unsupported (111) nanosheet comprising 5 cationic layers of orthorhombic Pca21-HfO2, top and bottom surfaces each with 3 adsorbed HCl per 45 Å² cell, polar direction c by one-shot HSE06 on r2SCAN+rVV10 orbitals and geometries (remark: this method missed its lab check; sensitive to the arrangement of H; the k-mesh can miss a band edge) -> ionisation energy from the bulk band edge (polarisation's positive face) 8.27 eV, E_vac − E_VBM(bulk) at the negative polar surface 9.96 eV
unsupported (100) nanosheet comprising 8 cationic layers of orthorhombic Pca21-ZrO2, c as the polar axis, 2 O removed from each side per 26 Å² cell, 2 F added for every O removed by one-shot HSE06 on r2SCAN+rVV10 orbitals and geometries (remark: not checked against measurements; the k-mesh can miss a band edge) -> IP (average of both sides) 10.20 eV, EA (average of both surfaces) 4.49 eV, calculated VBM–CBM gap (counting any surface states) 5.7 eV
a free-standing (011) film of 4 cation layers cut from polar orthorhombic (Pca21) Hf0.5Zr0.5O2, polar axis c, Hf and Zr in alternate planes, bare by one-shot HSE06 on r2SCAN+rVV10 orbitals and geometries (remark: not checked against measurements; it may have no barrier to the lower form; only metastable; the k-mesh can miss a band edge) -> ionization energy at the positive polar face 6.57 eV, ionization potential (IP) of the negative polar face 7.07 eV, depth of the conduction band minimum below the vacuum level of the positive polar face 1.45 eV, E_vac − E_CBM at the negative polar face 1.95 eV, calculated VBM–CBM gap (counting any surface states) 5.1 eV